Calculated properties

With ωB97M-V/SMD//B3LYP-D4 with no outer waters, we obtain for [Zn(OH)2(H2O)3]⁰(aq) (distorted trigonal bipyramidal, singlet) a Zn-OH bond order (Wiberg) of 0.24, a Zn–Ow Wiberg bond index (min) of 0.07 and a max. WBI(Zn–OH2) of 0.09.